formula & case & functional & shortest Nb–O(ligand) bond length [Å] & longest bond length from Nb to the ligand's O [Å] & Nb–O$_{oxo}$ distance [Å] & Nb–OH bond length [Å] & distance from Nb to the nearest coordinated water oxygen [Å] & largest Nb–O$_{w}$ bond distance [Å] \\
\hline
aqueous [NbO(O2)(OH)(H2O)3] & distorted pentagonal bipyramidal, singlet, ligand bound by 2 O; ligand, in any protonation state: peroxide & B3LYP-D4/C-PCM with no outer waters & 1.999 & 2.005 & 1.741 & 2.003 & 2.228 & 2.470 \\